Simulation summary

NaGe2N3 (#36), -0.75% uniaxial strain along [010]
functional: DFT (PBE)
min. optical phonon freq. at Γ (imag. as negative): 146.5 1/cm
mean high-frequency relative permittivity: 5.162
direction-averaged n(0): 2.272